We ran r2SCAN (VASP, relaxed, spin orbit: False) on the Sn dopant occupying void site 1, surrounded by 2 Ti and 6 Si atoms, in the film of amorphous-Ti0.50Si0.50-on-Si contact sample 8 and found that its E_seg (bulk → site) is -0.415 eV, its change in electron Schottky barrier height is -0.0212 eV and its volume expansion caused by the dopant is 11.6 Å^3. We ran PET-MAD (a learned potential) on a Σ = 9 (114) grain boundary in Cu with solute S in interstitial void 1 and found that its segregation energy per defect is 0.0730 eV and its grain boundary excess volume is 0.845 Å. We ran BEEF-vdW (VASP, free layers: 2, k points: 12, layers: 4) on O on Ir/Pt/Ir(111) (ε = -1.3%) and found that its adsorption energy E_ads of O at 1/4 monolayer is -1.76 eV, its incremental adsorption energy of O from 1/4 to 1/2 ML coverage is -1.26 eV, its E_ads(O) from 1/2 to 1 ML is -0.0478 eV, its work function at 1/4 ML relative to the clean surface is 0.23 eV and its perpendicular O vibrational frequency at 1/4 ML is 514 cm^-1. We ran PET-MAD (a learned potential) on oxygen on a monolayer of Al on Ir(111) at -1.4% strain and found that its adsorption energy E_ads of O at 1/4 monolayer is -5.17 eV, its incremental adsorption energy of O from 1/4 to 1/2 ML coverage is -5.57 eV, its E_ads(O) from 1/2 to 1 ML is -6.06 eV and its perpendicular O vibrational frequency at 1/4 ML is 499 cm^-1. We ran r2SCAN (VASP, relaxed) on B substituting for Si in plane 4 (site 1, 4 Si neighbors) at the a-Ti0.50Si0.50/Si interface, sample 6 and found that its E_seg (bulk → site) is -0.644 eV, its change in electron Schottky barrier height is 0.676 eV and its volume expansion caused by the dopant is -11.0 Å^3. When the insertion of AlCl into H3Si-SiH3 is calculated with OrbMol (a learned potential, on PBE0 structures), the insertion barrier relative to separated reactants is 138.21 kJ mol⁻¹, the ΔrE is -56.31 kJ mol⁻¹ and the attacker singlet/triplet gap is 100.79 kJ mol⁻¹. When the Σ19(331) boundary in iridium is calculated with LDA (SIESTA, unrelaxed, minimal basis), the specific grain boundary resistance is 0.3465 fΩ m². We ran PET-MAD (a learned potential) on the Ge hop NH (O site) → Si⁴⁺ → O at SiO2/Si(001) (model A, around site 3, Si-O-Si = 124° and 162°, ε = -5.0%) and found that its formation energy E_f relative to the atom in bulk crystalline Si is 4.59 eV and its hop reaction energy (EFS − EIS) is 0.345 eV. We ran a tunnelling model on HSE06 + spin-orbit coupling on Ga substituting for Si in plane 3 (site 4, 4 Si neighbors) at the a-Co0.50Si0.50/Si interface, sample 3 and found that its log₁₀(ρc in Ω·cm²) is -9.28. When the monolayer Fe/Ni(111) surface with adsorbed oxygen is calculated with r2SCAN (our DFT code) (remark: may be unconverged), the work function at 1/4 ML relative to the clean surface is 0.48 eV. We ran PET-MAD (a learned potential) on Pd migration in the +1 charge state along Si⁴⁺-O-Si⁴⁺ in amorphous SiO2 (model A, across site 5, Si-O-Si angle 125°) and found that its hop reaction energy (EFS − EIS) is 0.484 eV and its migration barrier height ΔEm is 0.484 eV. When the Ga jump along Si(0)-Si(+1)-O (entry 60, Si-Si distance 2.45 Å, Si-O-Si angle 150°) in model A of the Si(110)-SiO2 interface is calculated with PET-MAD (a learned potential), the formation energy E_f relative to the atom in bulk crystalline Si is 2.21 eV and the migration barrier height ΔEm is 0.61 eV.